Calculated properties

1. Ag3CuCo2Sn2 (R-3m), Zn substituting for Cu, 1 in 4: PBEsol density of electronic states g(E) within roughly 0.4 eV on either side of the Fermi level 0.641 states/eV per atom
2. Rb2Li2PbO4 (C2/m): HSE06 theoretical E_gap 3.00 eV
3. UGe3(1 1 1) slab (Pm-3m), 7.2 Å thick: r2SCAN+SOC density of electronic states g(E) within roughly 0.2 eV on either side of the Fermi level 1.631 states/eV per atom
4. Mg2Pt (I4/mcm): rMS-RPBEl (remark: doubtful) density of electronic states g(E) within roughly 0.2 eV on either side of the Fermi level 0.186 states/eV per atom
5. TiPdNiAu(1 0 0) slab (I-4m2), 9.6 Å thick: optB86b-vdW theoretical E_gap 0.00 eV
6. KHBrI (Pm), neutral K self-interstitial, 48-atom supercell: PBEsol (remark: doubtful: the moment doesn't fit the electron count, so bands are partly filled on this k-mesh) net μ_spin per cell 0.750 μB, maximum spin magnetic moment on a single atom 0.047 μB
7. GaAl5N5P (Cm), neutral N vacancy (site 5 of 5), 36-atom supercell: r2SCAN mean outward relaxation of the nearest neighbours around the defect 0.027 Å, largest displacement magnitude among host-lattice atoms 0.240 Å
8. ZrTaN3 (Pnma), Ru substituting for Ta, 1 in 8: PBEsol0 theoretical maximum gap around the Fermi energy 1.048 eV, theoretical ε(lowest unoccupied) − ε(highest occupied) 1.048 eV, net μ_spin per cell 1 μB, maximum spin magnetic moment on a single atom 0.582 μB
9. Cu2P, (111) film, about 12 Å thick, with Pd for the outermost Cu: HISS+SOC work function 4.65 eV
10. CdIn4P4Se(11-20) slab (R3m), 4.2 Å thick: r2SCAN E_vac − E_VBM 5.64 eV
11. InGa2AlSb4 (P-4m2), neutral Al-on-Sb antisite (next to 2 Ga and 2 In), 32-atom cell: HSE06 theoretical maximum gap around the Fermi energy 0.292 eV, theoretical ε(lowest unoccupied) − ε(highest occupied) 0.000 eV
12. Na2MgH4S2O8 (P-1), As on the O site (site 4 of 4), 1/16 substitution: LDA net μ_spin per cell 1 μB, maximum spin magnetic moment on a single atom 0.504 μB
13. CuGeSiP3(0 1 0) slab (Cm), 7.5 Å thick: HSE06 theoretical E_gap 0.57 eV
14. YIrGa(0 0 1) slab (Pnma), 7.7 Å thick: PBEsol theoretical E_gap 0.00 eV
15. In4N2PAs (P-42m), Si on the P site, 1/4 substitution: HSE06 theoretical ε(lowest unoccupied) − ε(highest occupied) 0.000 eV
16. Nb6WC2N5 (P1), neutral N vacancy (site 3 of 5), vs. pure elements, 28 atoms/cell: BEEF-vdW (remark: doubtful: it includes the strain energy of another functional's geometry) defect formation energy 3.68 eV
17. ScGaIn6Al2N10 (C2): PET-OMAD-S (machine-learned potential) volume per atom 13.8 Å³ per atom
18. Bi3InTe6 (Cmc21): HSE06 theoretical maximum gap around the Fermi energy 0.814 eV, theoretical ε(lowest unoccupied) − ε(highest occupied) 0.814 eV
19. SrSb2(1 1 0) slab (P2_1/m), 9.5 Å thick: HSE06 theoretical E_gap 0.00 eV
20. Ca5As4P4 (C2/m), neutral As vacancy, vs. pure elements, 26 atoms/cell: PBEsol defect formation energy 1.69 eV
21. CuAu-ordered CuInS2 (P-4m2), Ta on the In site, 1/8 substitution: r2SCAN unit cell dimension a 3.957 Å, c-axis lattice parameter 5.402 Å, mean distance between the dopant and its 4 nearest neighbours 2.339 Å, relative variation of the volume per atom -0.338 %
22. HfAs(0 0 1) slab (Cmcm), 17.5 Å thick: PBEsol density of electronic states g(E) within roughly 0.2 eV on either side of the Fermi level 0.417 states/eV per atom
23. IrPdSi2(1 1 0) slab (Pmc2_1), 9.0 Å thick: BEEF-vdW density of electronic states g(E) within roughly 0.2 eV on either side of the Fermi level 0.410 states/eV per atom
24. Fr2AgInCl6 (Fm-3m), Mg on the In site, 1/4 substitution: PBEsol (remark: doubtful: the moment doesn't fit the electron count, so bands are partly filled on this k-mesh) net μ_spin per cell 0.675 μB, maximum spin magnetic moment on a single atom 0.076 μB
25. Sr2PdNiAs4 (Pm), Cu substituting for Pd, 1 in 4: r2SCAN energy of substitution 0.75 eV
26. La2Rh4AlGe3 (P-4m2), neutral Rh-on-Ge antisite (5-fold site), 30-atom cell: rev-vdW-DF2 density of electronic states g(E) within roughly 0.4 eV on either side of the Fermi level 0.617 states/eV per atom
27. Ta2W2S7Se (Cm), two-dimensional crystal, 2-layer stack: r2SCAN+D3(BJ) (remark: doubtful) electron affinity 5.76 eV
28. CsLiPbSe2(0 0 1) slab (C2/m), 9.8 Å thick: PBEsol surface energy γ 0.12 J m-2
29. zinc-blende InP (F-43m), (110) surface, 10.4 Å film: Vashishta (force field) surface energy γ 0.60 J m-2; vs measured: surface energy 0.86 J/m² ((110) face, fracture surface energy)
30. V10Ge7 (P-31m): optPBE-vdW (remark: doubtful: it includes the strain energy of another functional's geometry) ΔEf -0.28 eV per atom
31. T′-phase La2CuO4: PBEsol unit cell dimension a 3.959 Å, c-axis lattice parameter 12.51 Å; vs measured: a = 3.814, c = 13.15 Å (tetragonal, tetragonal approximation of orthorhombic structure)
32. Sc3Pd2Cu(10-10) slab (P-3m1), 4.0 Å thick: r2SCAN surface energy γ 1.47 J m-2